Formula  Symmetry  Case  Functional  Result
CdMnTe2  R-3m  -  DFT (PBEsol)  net spin moment 0.0 μB/atom
Ti2HfSrBa2O9  #65  -2% (001) biaxial strain  DFT (r2SCAN)  average in-plane stress (tensile positive) -8.277 GPa
Bi2RuFeO6  C2/m  -  LAK  net spin moment 0.6 μB/atom
CuNb  #166  -  MACE-MPA-0 (machine-learned potential)  formation energy 0.2 eV atom⁻¹